compound; case; method; EA [eV]
molybdenum diselenide; nanosheet, lattice fixed to that of MoS2; PBE; 3.79
Mo3Se2S4; nanosheet; PBE; 4.10
MgH2O2; sheet; LDA; 0.72
TiSnF8; nanosheet, biaxial strain ε∥ = -1%; PBE; 6.69